Calculated properties

Task: estimate the r²SCAN with HSE06 band edges result for Pb at the B position in zinc blende boron monoarsenide (remark: a further charge may be stable; this method missed its lab check).
Answer: highest stable charge 1 e and lowest stable charge 0.00 e

Task: estimate the r²SCAN+rVV10//rev-vdW-DF2 result for loss of a C atom from COH* to the Rh(100) surface, leaving OH* + C* (remark: the same calculation in rev-vdW-DF2 missed its lab check).
Answer: activation barrier from the adsorbed reactant 1.15 eV

Task: estimate the HSE06 on r²SCAN geometries result for the O atom (of those within 4 Å) whose 1s level changes most at an O vacancy holding one H (charge +1) in amorphous InGaZnO4 (cooled at 3 K/ps) (remark: such values missed their lab check; a learned potential made the glass; some sites include a lasting rearrangement of the glass).
Answer: size of the quadrupole coupling C_Q of ¹⁷O (mean over 24 sites) 3.88 MHz, size of the quadrupole coupling C_Q of ¹⁷O (lowest of 24 sites) 1.85 MHz, size of the quadrupole coupling C_Q of ¹⁷O (highest of 24 sites) 6.49 MHz, scatter (1σ) of the size of the quadrupole coupling C_Q of ¹⁷O (over 24 sites) 1.25 MHz and size of the quadrupole coupling C_Q of ¹⁷O (mean over the 4 sites where it's bonded to 1 In and 2 Ga) 4.98 MHz

Q: What does PBEsol on rescaled r²SCAN geometries give for a free-standing (110) slab, 0.64 nm thick, of cubic OsAl (Pm-3m) (thickness of 3 atomic planes) (remark: not checked against measurements)?
A: The excess energy over the bulk crystal (0 K) is 0.710 eV/atom and the excess energy per nominal surface area (0 K) is 2.69 J/m².